With r2SCAN+rVV10//rev-vdW-DF2, we obtain for CHCHC(CC)CC* → CCHC(CC)CC* + H* on Al/Ru-terminated RuAl(110) (remark: not checked against measurements; the slab's lower magnetic state isn't used) a Δ_rE for separately adsorbed species of -0.34 eV.
With RPBE//rev-vdW-DF2, we obtain for Cu(CH3NC(CH2)NCH3)* → Cu* + CH3NC(CH2)NCH3* on the Al/Cu-terminated θ-CuAl2(101) surface (remark: this method puts whole depositions too far uphill) a Δ_rE for separately adsorbed species of -0.10 eV.
Calculations on the elementary step Mo(PF3)3* → Mo(PF3)2* + PF3* over Mo/Si-terminated MoSi2(110) (tetragonal phase) with rev-vdW-DF2 (remark: this method puts whole depositions too far uphill; a ligand is bound by another atom than usual) yield a Δ_rE for separately adsorbed species of 0.14 eV.
Calculations on the reaction SiH4* → SiH3* + H* on Si-terminated CoSi2(111) precovered with 2.7 (Cp) per nm² (surface cell area 1.49 nm²) with r2SCAN+rVV10//rev-vdW-DF2 (remark: not checked against measurements; the search may have missed a lower arrangement of the layer) yield a Δ_rE for separately adsorbed species of -0.79 eV.
Calculations on the etch step *RuO2 + *F → RuO2F(g) (the Ru is an adatom, and takes F from the terrace) on Ru(10-10) with a terrace F coverage of 9.8 nm⁻² (0.92 nm² surface cell) with r2SCAN+rVV10 (remark: not checked against measurements; r2SCAN+rVV10's magnetism here may be an artefact) yield a reaction energy to the adsorbed products, before desorption of 0.03 eV and a reaction energy, final state the adsorbed product in its most stable form found of -0.28 eV.
Calculations on the reaction AlH(CH3)2* → AlH(CH3)* + CH3* on Al/Ni-terminated NiAl(110) precovered with 2.4 dmap per nm² (1.64 nm² cell, dmap: 1-dimethylamino-2-propoxide) with optB88-vdW//rev-vdW-DF2 (remark: this method puts whole depositions too far uphill; the layer rearranges into a higher form than its reference, and a lower one may exist; an adsorbed state may be short-lived; the layer rearranges into a lower form than its reference; the layer has a lower arrangement that the search missed) yield a Δ_rE for separately adsorbed species of -0.13 eV.
With RPBE//rev-vdW-DF2, we obtain for the reaction Co(cyclo[C(CHCH3)CHCHCHCH])(EtCp)* → Co(EtCp)* + cyclo[C(CHCH3)CHCHCHCH]* on Co(0001) (remark: this method puts whole depositions too far uphill; an adsorbate's ring lies on the surface, and has nearly left its metal) a Δ_rE for separately adsorbed species of -1.50 eV.
Calculations on the reaction GaCH3* → Ga* + CH3* (decomposition of an adsorbed fragment; the group's CH3 moves to a surface Ge atom that is two bonds from its site) bridging the two atoms of one dimer (Si and Si) on otherwise clean Si0.5Ge0.5(001)-2×1, strained to the lattice of Si (−2.0%) (2.36 nm² cell) with HSE06-D3(BJ)//r2SCAN+rVV10 (remark: not checked against measurements; one random arrangement of the alloy; the initial surface has a lower form; the surface rearranged as it relaxed) yield a reaction energy of -0.87 eV and a reaction energy for forming the product at the most favorable site found of -1.16 eV.
With r2SCAN+rVV10//rev-vdW-DF2, we obtain for the reaction HCOOH* → HCOO* + H* on Ir(100) (remark: not checked against measurements) a Δ_rE for separately adsorbed species of -0.95 eV.
Calculations on the etch step (*N)SiF3 + HF(g) + HF(g) → *NH + HF(g) + SiF4(g) (HF breaking the last Si-N back bond, with a second HF as the proton's relay; once the site has reacted with 2 HF; the site also has a dative bond to *NH2) on a-Si3N4 surface model with 4.3 NH2 sites and 4.3 NH sites per nm² (scission of the 1.73 Å bond at five-coordinate Si, initially bound to F (1.61, 1.61, 1.63 Å) and N (1.73, 2.15 Å), 1.16 nm² cell) with rev-vdW-DF2//r2SCAN+rVV10 (remark: not checked against measurements; its edge-sharing tetrahedra may be unusually reactive; one patch of a glass that a learned potential made; one site of one small amorphous model; the by-product is still bonded; the surface is metastable, as it has a lower form) yield a ΔE_rxn from isolated reactants to adsorbed products (before desorption) of -1.36 eV and a combined desorption energy of the two volatile products of 0.91 eV.
With RPBE//rev-vdW-DF2, we obtain for the reaction MoOCl4* + SiCl3* → MoOCl3* + SiCl4* on the Si-terminated Mo5Si3(110) surface (remark: this method puts whole depositions too far uphill; a bond is so stretched that an adsorbate may be little more than its pieces) a Δ_rE for separately adsorbed species of -0.35 eV.
Calculations on HCOOH* → HCO* + OH* on N(CH3)2-precovered Mo(321) (3.6 N(CH3)2/nm²) (surface cell area 1.11 nm²) with RPBE//rev-vdW-DF2 (remark: not checked against measurements) yield a Δ_rE for separately adsorbed species of -1.61 eV.
Calculations on the reaction AlH(CH3)I* → AlH(CH3)* + I* on Al/Cu-terminated η2-CuAl(001) (axes b < c < a) with rev-vdW-DF2 (remark: this method puts whole depositions too far uphill) yield a Δ_rE for separately adsorbed species of -0.08 eV.
With RPBE//rev-vdW-DF2, we obtain for the reaction CH3* → CH2* + H* on Al-terminated γ-TiAl(110) precovered with 10.2 CH3 per nm² (surface cell area 1.37 nm²) (remark: not checked against measurements; the surface itself rearranges; the layer rearranges into a lower form than its reference; the layer has a lower arrangement that the search missed; may include a further rebuilding of the surface) a Δ_rE for separately adsorbed species of -0.74 eV.
With RPBE//rev-vdW-DF2, we obtain for CHCHCHCHCCH* dissociation into CHCHCH* and CHCCH* on the Hf/N-terminated HfN(100) surface (remark: not checked against measurements) a Δ_rE for separately adsorbed species of 0.25 eV.
Calculations on Si3H8* → SiH3SiH2* + SiH3* on Si-terminated NiSi2(111) with 5.2 CH2CHCH2 nm⁻² preadsorbed (surface cell area 1.15 nm²) with r2SCAN+rVV10//rev-vdW-DF2 (remark: not checked against measurements; the surface itself rearranges; the layer rearranges into a higher form than its reference, and a lower one may exist; the layer has a lower arrangement that the search missed; the search may have missed a lower arrangement of the layer) yield a Δ_rE for separately adsorbed species of 0.00 eV.